orthorhombic BeSiN2 in Pna2_1, Be-on-Si antisite defect (Be_Si) | r²SCAN with HSE06 band edges | no. of unpaired e⁻ (charge -1) 1 | no. of unpaired e⁻ (charge -2) 0.00
GaAlP2 in I-42d, Co on Ga's site | r²SCAN with HSE06 band edges | no. of unpaired e⁻ (charge +1) 1 | no. of unpaired e⁻ (charge 0) 2 | no. of unpaired e⁻ (charge -1) 3
ZnS in P3m1, Zn-on-S antisite defect (Zn_S), 1b site (1/3, 2/3, 0.84) | r²SCAN with HSE06 band edges | no. of unpaired e⁻ (charge +2) 0.00 | no. of unpaired e⁻ (charge +1) 1 | no. of unpaired e⁻ (charge 0) 0.00 | no. of unpaired e⁻ (charge -1) 1
AgBiF4 in P4/mmm, Ag-on-Bi antisite defect (Ag_Bi) | r²SCAN with HSE06 band edges (remark: further charges may be stable) | no. of unpaired e⁻ (charge -1) 1 | no. of unpaired e⁻ (charge -2) 0.00
olivine-type Mg2GeS4, Mg vacancy defect (v_Mg), Wyckoff position 4c at (0.23, 0.25, 0.5) | r²SCAN with HSE06 band edges (remark: further charges may be stable) | no. of unpaired e⁻ (charge +2) 0.00 | no. of unpaired e⁻ (charge 0) 0.00 | no. of unpaired e⁻ (charge -1) 1 | no. of unpaired e⁻ (charge -2) 0.00
zinc-blende MgSe, Co-for-Mg substitution (Co_Mg) | r²SCAN+rVV10 with HSE06 band edges (remark: further charges may be stable) | no. of unpaired e⁻ (charge +1) 4 | no. of unpaired e⁻ (charge 0) 3 | no. of unpaired e⁻ (charge -1) 2
phenacite-type Ge3N4, P-for-N substitution (P_N), Wyckoff site 6h, x = 0.33, y = 0.3, z = 0.25 | r²SCAN with HSE06 band edges | no. of unpaired e⁻ (charge +2) 0.00 | no. of unpaired e⁻ (charge +1) 1 | no. of unpaired e⁻ (charge 0) 0.00
low clinoenstatite MgSiO3, Al-for-Si substitution (Al_Si), reduced coordinates (0.05, 0.16, 0.82), position 4e | r²SCAN with HSE06 band edges | no. of unpaired e⁻ (charge 0) 1 | no. of unpaired e⁻ (charge -1) 0.00
ferroelectric LiNbO3 in R3c, Nb vacancy | r²SCAN with HSE06 band edges (remark: further charges may be stable) | no. of unpaired e⁻ (charge +3) 2 | no. of unpaired e⁻ (charge +2) 1 | no. of unpaired e⁻ (charge 0) 1 | no. of unpaired e⁻ (charge -5) 0.00
WO3 in P21/c, interstitial Ni | r²SCAN with HSE06 band edges | no. of unpaired e⁻ (charge +4) 0.00 | no. of unpaired e⁻ (charge +3) 1 | no. of unpaired e⁻ (charge +2) 2 | no. of unpaired e⁻ (charge +1) 1 | no. of unpaired e⁻ (charge 0) 2
celsian-type BaAl2Ge2O8, Sb-for-Ge substitution (Sb_Ge), Wyckoff position 8f (0.08, 0.37, 0.52) | r²SCAN with HSE06 band edges | no. of unpaired e⁻ (charge +1) 0.00 | no. of unpaired e⁻ (charge 0) 1 | no. of unpaired e⁻ (charge -1) 0.00
Tl3Cu3Ta2S8 in C2, Eu-for-Cu substitution (Eu_Cu), Wyckoff position 4c at (0.13, 0.25, 0.68) | r²SCAN+rVV10 with HSE06 band edges | no. of unpaired e⁻ (charge +1) 7 | no. of unpaired e⁻ (charge 0) 8
La3AgSiSe7 in P6_3, Si vacancy defect (v_Si) | r²SCAN with HSE06 band edges | no. of unpaired e⁻ (charge +2) 0.00 | no. of unpaired e⁻ (charge +1) 1 | no. of unpaired e⁻ (charge 0) 0.00 | no. of unpaired e⁻ (charge -2) 0.00 | no. of unpaired e⁻ (charge -4) 0.00
CsOH in Pnma, N-for-O substitution (N_O) | r²SCAN with HSE06 band edges | no. of unpaired e⁻ (charge +1) 2 | no. of unpaired e⁻ (charge 0) 1 | no. of unpaired e⁻ (charge -1) 0.00
HgCdS2 in Pmn21, S on Cd's site | r²SCAN+rVV10 with HSE06 band edges (remark: further charges may be stable) | no. of unpaired e⁻ (charge +2) 0.00 | no. of unpaired e⁻ (charge +1) 1 | no. of unpaired e⁻ (charge 0) 0.00
ilmenite-type TiSnO3 in R-3, O vacancy defect (v_O) | r²SCAN+rVV10 with HSE06 band edges (remark: further charges may be stable) | no. of unpaired e⁻ (charge +2) 0.00 | no. of unpaired e⁻ (charge +1) 1 | no. of unpaired e⁻ (charge 0) 0.00
cubic Zn2Ti3O8, Al-for-Ti substitution (Al_Ti) | r²SCAN with HSE06 band edges (remark: further charges may be stable) | no. of unpaired e⁻ (charge +1) 0.00 | no. of unpaired e⁻ (charge 0) 1 | no. of unpaired e⁻ (charge -1) 0.00
LaBiO4 in C2/c, Bi-on-La antisite defect (Bi_La) | r²SCAN with HSE06 band edges (remark: further charges may be stable) | no. of unpaired e⁻ (charge +2) 0.00 | no. of unpaired e⁻ (charge +1) 1 | no. of unpaired e⁻ (charge 0) 0.00
Ag2CdSiSe3S in Cm, Se vacancy defect (v_Se), site at 0.67 0 0.24, multiplicity 2, Wyckoff letter a | r²SCAN+rVV10 with HSE06 band edges | no. of unpaired e⁻ (charge +2) 0.00 | no. of unpaired e⁻ (charge 0) 0.00 | no. of unpaired e⁻ (charge -1) 1 | no. of unpaired e⁻ (charge -2) 0.00
K4B10O15(OH)4 in C2/c, N-for-O substitution (N_O), Wyckoff position 8f (0.17, 0.49, 0.03) | r²SCAN with HSE06 band edges | no. of unpaired e⁻ (charge 0) 1 | no. of unpaired e⁻ (charge -1) 0.00
Hf2ZrPt4Sb4 in I-42m, C-for-Sb substitution (C_Sb), reduced coordinates (0, 0, 0.27), position 4e | r²SCAN with HSE06 band edges | no. of unpaired e⁻ (charge +1) 0.00 | no. of unpaired e⁻ (charge 0) 1 | no. of unpaired e⁻ (charge -1) 0.00
BaZrO3 in R-3c, vanadium-for-Zr substitution | r²SCAN with HSE06 band edges | no. of unpaired e⁻ (charge +1) 0.00 | no. of unpaired e⁻ (charge 0) 1 | no. of unpaired e⁻ (charge -1) 2 | no. of unpaired e⁻ (charge -2) 3
Ca2TiSnSi2O10 in P-1, La on Ca's site | r²SCAN with HSE06 band edges (remark: further charges may be stable) | no. of unpaired e⁻ (charge +1) 0.00 | no. of unpaired e⁻ (charge 0) 1
calcio-olivine (Ca2SiO4), N-for-O substitution (N_O), Wyckoff position 4c at (0.41, 0.25, 0.25) | r²SCAN with HSE06 band edges | no. of unpaired e⁻ (charge +1) 2 | no. of unpaired e⁻ (charge 0) 1 | no. of unpaired e⁻ (charge -1) 0.00